Computed values

* tantalum tungsten carbide TaWC in P3m1: r2SCAN K_0 300 GPa
* lanthanum rhodium palladium silicide La2Rh3PdSi4 in P-4m2: r2SCAN electron occupation of the 5d subshell per lanthanum atom 2.2, E_F-referenced center of mass of the occupied La 5d partial DOS -2.75 eV, electron occupation of the 4f subshell per lanthanum atom 0.2, E_F-referenced center of mass of the occupied La 4f partial DOS -2.02 eV, electron occupation of the 4d subshell per rhodium atom 8.4, E_F-referenced center of mass of the occupied Rh 4d partial DOS -2.95 eV
* La2RhAu3Ge4 in P-4m2: r2SCAN ρλ product along the least favorable axis 24.9 ×10⁻¹⁶ Ω m²
* Cs4Pu3Si4O17 in P1: r2SCAN+U cell volume per atom 17.6 Å3/atom
* lanthanum nickel gallium silicide La2Ni4GaSi in P-3m1: r2SCAN magnitude of the Ga quadrupole coupling constant 40.2 MHz, frequency of the uppermost Ga NQR line 20.1 MHz, electric field gradient V_zz at Si 3.12 ×10²¹ V/m², (V_xx − V_yy)/V_zz at the Si site 0.00
* NiPt3 in Imm2: r2SCAN small-sphere absorption in water over the 400–700 nm range 14 μm²/μm³, small-sphere absorption in water over the 700–1350 nm range 2.8 μm²/μm³
* strontium hafnium chloride SrHfCl6 in R-3: r2SCAN+SOC energy separation of the spin-split valence bands 0.00 meV, k-linear spin-splitting coefficient of the valence band 0.00 eV Å, spin splitting Δ_CB 0.00 meV, spin-splitting parameter α of the conduction band 0.00 eV Å
* intermetallic Ba4Ir3Ag in Pm: r2SCAN R(450 nm) 46 %, R(550 nm) 44 %, R(633 nm) 44 %, R(650 nm) 45 %
* Ru(HF2)F4 in P-1: r2SCAN+rVV10 electron occupation of the 4d subshell per ruthenium atom 5.2, DOS-weighted average of E − E_VBM over occupied Ru 4d states -4.42 eV, electron occupation of the 1s subshell per hydrogen atom 0.3, DOS-weighted average of E − E_VBM over occupied H 1s states -8.54 eV, electron occupation of the 2p subshell per fluorine atom 5.4, DOS-weighted average of E − E_VBM over occupied F 2p states -3.55 eV
* intermetallic Y2Ni3RuGa4 in P-4m2: r2SCAN electron occupation of the 4d subshell per yttrium atom 2.0, E_F-referenced center of mass of the occupied Y 4d partial DOS -2.61 eV, electron occupation of the 3d subshell per nickel atom 8.9, E_F-referenced center of mass of the occupied Ni 3d partial DOS -1.90 eV, electron occupation of the 4d subshell per ruthenium atom 7.5, E_F-referenced center of mass of the occupied Ru 4d partial DOS -2.08 eV
* tin antimonide Sn3Sb4 in R-3m: r2SCAN+rVV10 distance between nearest antimony atoms 2.97 angstrom, nearest-neighbour Sn–Sb distance 2.98 angstrom
* thallium ruthenium fluoride TlRuF6 in R-3m: r2SCAN shifted to the HSE06 gap refractive index extrapolated to infinite wavelength 1.83, high-frequency dielectric constant 3.34, real part of the complex refractive index at 589 nm 1.91, long-wavelength birefringence 0.042, Δn(589 nm) 0.071, direct optical absorption onset E_onset at 1 μm⁻¹ 2.87 eV